[HSE06 ΔSCF on r2SCAN+rVV10 geometries] bare Si(100), with buckled dimers (p(2×2)), C atom (bonded to H, O and 2 C) of intact adsorbed iPrOH, coverage 0.85 per nm² (remark: not checked against measurements; less sure, as electrons probably drifted into a level that the hole pulls down): core-level C 1s binding-energy shift (relative to C bonded to H, O and 2 C in gaseous iPrOH) = 0.22 eV